r²SCAN+rVV10 gives the 121Sb Mössbauer parameters of rubidium sodium aluminum antimonide Rb2NaAlSb2 (Ibam) a Sb isomer shift δ (vs. InSb) of 1.00 mm/s, a quadrupole coupling eQV_zz at the Sb site of 6.66 mm/s, an EFG tensor eigenvalue Vzz for Sb of -15.2 ×10²¹ V/m² and a quadrupole asymmetry parameter for antimony of 0.20.

r²SCAN+rVV10 gives the 121Sb Mössbauer parameters of K2TlSbCl6 (R3) a Sb isomer shift δ (vs. InSb) of -10.31 mm/s, a quadrupole coupling eQV_zz at the Sb site of 0.79 mm/s, an EFG tensor eigenvalue Vzz for Sb of -1.79 ×10²¹ V/m² and a quadrupole asymmetry parameter for antimony of 0.00.

r²SCAN+rVV10 gives the 121Sb Mössbauer parameters of La3CSb (Pm-3m) a Sb isomer shift δ (vs. InSb) of 1.48 mm/s and a quadrupole coupling eQV_zz at the Sb site of 0.00 mm/s.

r²SCAN+rVV10 gives the 121Sb Mössbauer spectrum of Sr3SbSe4 (I4/mmm) a Sb isomer shift δ (vs. InSb) of -6.13 mm/s, a quadrupole coupling eQV_zz at the Sb site of -17.73 mm/s, an EFG tensor eigenvalue Vzz for Sb of 40.4 ×10²¹ V/m² and a quadrupole asymmetry parameter for antimony of 0.00.

r²SCAN+rVV10 predicts that the 121Sb Mössbauer parameters of barium palladium bismuth antimonide Ba3Pd4Bi2Sb2 (P-3m1) has a Sb isomer shift δ (vs. InSb) of 1.40 mm/s, a quadrupole coupling eQV_zz at the Sb site of 6.59 mm/s, an EFG tensor eigenvalue Vzz for Sb of -15.0 ×10²¹ V/m² and a quadrupole asymmetry parameter for antimony of 0.00.

DFT-r2SCAN gives the 121Sb Mössbauer spectrum of RuSbTe (Pmn21) a Sb isomer shift δ (vs. InSb) of -0.31 mm/s, a quadrupole coupling eQV_zz at the Sb site of 12.71 mm/s, an EFG tensor eigenvalue Vzz for Sb of -29.0 ×10²¹ V/m² and a quadrupole asymmetry parameter for antimony of 0.77.

DFT-r2SCAN predicts that the 121Sb Mössbauer parameters of lanthanum gold gallium antimonide La2Au4Ga3Sb (P-4m2) has a Sb isomer shift δ (vs. InSb) of -0.42 mm/s, a quadrupole coupling eQV_zz at the Sb site of 4.36 mm/s, an EFG tensor eigenvalue Vzz for Sb of -9.95 ×10²¹ V/m² and a quadrupole asymmetry parameter for antimony of 0.00.

DFT-r2SCAN gives the 121Sb Mössbauer spectrum of K2Y2Sb2S9 (Pba2) a Sb isomer shift δ (vs. InSb) of -5.59 mm/s, a quadrupole coupling eQV_zz at the Sb site of 7.19 mm/s, an EFG tensor eigenvalue Vzz for Sb of -16.4 ×10²¹ V/m² and a quadrupole asymmetry parameter for antimony of 0.35.